First-principles data

| formula | case | theory | remark | barrier to hop into a neighbouring W vacancy [eV] |
|---|---|---|---|---|
| Mg substituting for W in amorphous WSi2 | mean across local environments, one per site | PBEsol on r2SCAN geometries | not checked against measurements; a learned potential made the glass; other atoms move most in some hops; sites were chosen for an easy hop of the host's atom | 0.70 |